Calculated properties

PET-OMat-S (machine-learned potential) run on As3Mg2PSi2 [C2] finished: compression modulus = 61 GPa
PBEsol run on wurtzite gallium(III) antimonide(10-10), 11.2 Å thick finished: IP = 4.51 eV; vs measured: GaSb (F-43m): ionisation energy 4.71 eV (photothreshold)
PBEsol run on FeCoPtNi intermetallic [Pmm2] (remark: without LO-TO splitting) finished: maximum zone-center phonon frequency (no LO-TO splitting) = 251 1/cm
PBE run on Cs2Al2SO3 [R-3m] finished: compression modulus = 65 GPa
PBEsol run on As3GaIn3P [Pmm2], neutral missing In atom (next to 4 As), supercell of 32 atoms finished: calculated gap between the highest occupied and lowest unoccupied levels = 0.000 eV
PBE run on ferroelectric LiTaO3 [R3c] (remark: doubtful: it includes the strain energy of another functional's geometry) finished: formation energy per atom = -2.68 eV per atom; vs measured: formation enthalpy -2.9418 eV/atom (hexagonal, 298 K)
PBEsol run on disodium molybdate [Fd-3m], Ta at the Mo position, 1-in-8 replacement finished: ΔE_sub = 0.62 eV
PBE+D3(BJ) run on SeTeW [P-3m1], 2D slab, 1-layer finished: formation energy per atom = -0.16 eV per atom